{"formula": "KLu2AuO4", "sg": "P-3m1", "xc": "r²SCAN+rVV10, Reuss's bound at 300 K", "bulk modulus in the Reuss approximation at room temperature from the r2SCAN meta-GGA [GPa]": 107}
{"formula": "rocksalt BaO", "observed": "bulk modulus 74.06 GPa (298 K, isothermal)", "xc": "r²SCAN, Reuss's bound at 300 K", "bulk modulus in the Reuss approximation at room temperature from the r2SCAN meta-GGA [GPa]": 71.5}
{"formula": "rhombohedral thorium protactinium hafnium phosphide ThPa2Hf2P5", "sg": "R-3m", "xc": "r²SCAN, Reuss's bound at 300 K", "bulk modulus in the Reuss approximation at room temperature from the r2SCAN meta-GGA [GPa]": 131.6}
{"formula": "orthorhombic ruthenium platinum antimonide Ru4Pt4Sb", "sg": "Cmmm", "xc": "r²SCAN, Reuss's bound at 300 K", "bulk modulus in the Reuss approximation at room temperature from the r2SCAN meta-GGA [GPa]": 221.7}
{"formula": "rhombohedral lithium gold fluoride LiAuF6", "sg": "R-3", "xc": "r²SCAN, Reuss's bound at 300 K", "bulk modulus in the Reuss approximation at room temperature from the r2SCAN meta-GGA [GPa]": 16}
{"formula": "tetragonal Sr2NiSiO5", "sg": "P4/mmm", "xc": "r²SCAN, Reuss's bound at 300 K", "bulk modulus in the Reuss approximation at room temperature from the r2SCAN meta-GGA [GPa]": 168.4}
{"formula": "rhombohedral praseodymium cobalt aluminum oxide Pr2CoAlO6", "sg": "R-3", "xc": "r²SCAN, Reuss's bound at 300 K", "bulk modulus in the Reuss approximation at room temperature from the r2SCAN meta-GGA [GPa]": 198.7}
{"formula": "elpasolite Cs2NaScF6", "sg": "Fm-3m", "xc": "r²SCAN, Reuss's bound at 300 K", "bulk modulus in the Reuss approximation at room temperature from the r2SCAN meta-GGA [GPa]": 35}
{"formula": "LuScPtZn", "sg": "P4/nmm", "xc": "r²SCAN, Reuss's bound at 300 K", "bulk modulus in the Reuss approximation at room temperature from the r2SCAN meta-GGA [GPa]": 105}
{"formula": "cubic intermetallic Li2NdIn", "sg": "Fm-3m", "xc": "r²SCAN, Reuss's bound at 300 K", "bulk modulus in the Reuss approximation at room temperature from the r2SCAN meta-GGA [GPa]": 40.1}